compound & case & functional & remark & calculated Δ(E$_{C}$ − E$_{V}$) on doping for the host-like band edges [eV] \\
\hline
cubic BN (F-43m) doped with Ge on 6.25% of the B sites (5.3×10²¹ cm⁻³) & periodic array of neutral dopants, at the undoped r2SCAN lattice, no spin-orbit coupling & TASK on r²SCAN geometries & the same calculation in HSE06 missed its lab check & -0.365 \\